According to DD-RSH-CAM with spin-orbit coupling, OZn has a computed DD-RSH-CAM minimum direct gap minus fundamental gap of 0.00 eV.

At the DD-RSH-CAM with spin-orbit coupling level, Ga2GeLi2S6 in Fdd2 shows a computed DD-RSH-CAM minimum direct gap minus fundamental gap of 0.01 eV.